DFT results

Compound  Case  Method  Remark  Result
near-interface Al_In plus H in an a-HfO2/a-In3GaZn2O8 stack  3.3 Å into the a-In3GaZn2O8 from interface 1  DFT-HSE06  one site in one model; not checked against measurements  energy gain on capture of a free H atom (positive if bound) without change of the charge state +1 4.70 eV; H binding energy with E_F at midgap of a-In3GaZn2O8 (free-atom reference, positive = bound) 3.74 eV; binding energy E_b referenced to an isolated H atom, positive for a bound state, for the Fermi level at the conduction band minimum of amorphous In3GaZn2O8 2.61 eV
HF on clean Si(100)-p(2×2) with buckled dimers  non-dissociative adsorption, θ = 0.85 nm⁻²  RPBE-D3//r²SCAN+rVV10  the same calculation in r2SCAN+rVV10 missed its lab check; at best metastable, as a reacted form is lower in r2SCAN+rVV10  electronic adsorption energy ΔE_ads, exothermic negative -0.19 eV